crystalline Cd3Pd on amorphous HfO2 was studied in r2SCAN (remark: a learned potential made the glass; this method failed its lab check), where its effective work function equals 4.104 eV. crystalline Hf₃TaC₄ on a-Al₂O₃ was studied in r2SCAN (remark: a learned potential made the glass; this method failed its lab check), where its effective work function equals 4.081 eV. largely disordered Ru₃Ca on a-ZrO₂, interfacial oxygen 2 nm⁻² was studied in r2SCAN (remark: a learned potential made the glass; this method failed its lab check), where its effective work function equals 3.859 eV. crystalline Pd on a-Al₂O₃ was studied in r2SCAN (remark: a learned potential made the glass; this method failed its lab check), where its effective work function equals 5.325 eV. Within r2SCAN, NbW on a-Al₂O₃ (remark: a learned potential made the glass; this method failed a lab check: effective work function on HfO₂) is found to have an effective work function of 3.908 eV. crystalline Hf₃TaN₄ on a-Al₂O₃, interfacial oxygen 2 nm⁻² was studied in r2SCAN (remark: a learned potential made the glass; this method failed its lab check), where its effective work function equals 3.778 eV. Within r2SCAN, crystalline PtRu on amorphous HfO2 (remark: a learned potential made the glass; this method failed its lab check) is found to have an effective work function of 5.001 eV. crystalline ScTaC₂ on a-Al₂O₃, interfacial oxygen 2 nm⁻² was studied in r2SCAN (remark: a learned potential made the glass; this method failed its lab check), where its effective work function equals 3.823 eV. largely disordered IrLa on a-Al₂O₃, interfacial oxygen 2 nm⁻² was studied in r2SCAN (remark: a learned potential made the glass; this method failed its lab check), where its effective work function equals 3.362 eV. largely disordered PbTa on a-ZrO₂, interfacial oxygen 4.5 nm⁻² was studied in r2SCAN (remark: a learned potential made the glass; this method failed its lab check), where its effective work function equals 3.986 eV. Within r2SCAN, crystalline HfTaN2 on amorphous HfO2 with 2 O/nm² between them (remark: a learned potential made the glass; this method failed its lab check) is found to have an effective work function of 4.691 eV. Al₃Ni on a-HfSiO₄ was studied in r2SCAN (remark: a learned potential made the glass; this method failed a lab check: effective work function on HfO₂), where its effective work function equals 4.033 eV. Within r2SCAN, crystalline Mo₃ScN₄ on a-Al₂O₃ (remark: a learned potential made the glass; this method failed its lab check) is found to have an effective work function of 3.521 eV. crystalline Ir₃Nb on a-ZrO₂, interfacial oxygen 4.5 nm⁻² was studied in r2SCAN (remark: a learned potential made the glass; this method failed its lab check), where its effective work function equals 4.793 eV. ReSi₃ on a-ZrO₂ was studied in r2SCAN (remark: a learned potential made the glass; this method failed a lab check: effective work function on HfO₂), where its effective work function equals 3.831 eV. Within r2SCAN, V3Zr on amorphous SiO2 (remark: a learned potential made the glass) is found to have an effective work function of 3.740 eV, a work function of the parted electrode of 3.414 eV and a unrelaxed work of separation of 2.540 J/m². Within r2SCAN, In on amorphous Al2O3 (remark: a learned potential made the glass; this method failed a lab check: effective work function on HfO₂) is found to have an effective work function of 3.870 eV. crystalline NiRu on a-Al₂O₃, interfacial oxygen 2 nm⁻² was studied in r2SCAN (remark: a learned potential made the glass; this method failed its lab check), where its effective work function equals 5.104 eV. crystalline HfYC2 on amorphous ZrO2 with 2 O/nm² between them was studied in r2SCAN (remark: a learned potential made the glass; this method failed its lab check), where its effective work function equals 3.574 eV. Within r2SCAN, largely disordered Au₃Pb on a-ZrO₂, interfacial oxygen 7 nm⁻² (remark: a learned potential made the glass; this method failed its lab check) is found to have an effective work function of 5.645 eV. Pt₃In on a-ZrO₂ was studied in r2SCAN (remark: a learned potential made the glass; this method failed a lab check: effective work function on HfO₂), where its effective work function equals 4.763 eV. Within r2SCAN, crystalline Hf₃WC₄ on a-Al₂O₃, interfacial oxygen 2 nm⁻² (remark: a learned potential made the glass; this method failed its lab check) is found to have an effective work function of 4.859 eV. crystalline TiWC₂ on a-HfO₂, interfacial oxygen 2 nm⁻² was studied in r2SCAN (remark: a learned potential made the glass; this method failed its lab check), where its effective work function equals 5.009 eV. Within r2SCAN, La₃Co on a-HfO₂ (remark: a learned potential made the glass; this method failed a lab check: effective work function on HfO₂) is found to have an effective work function of 3.222 eV.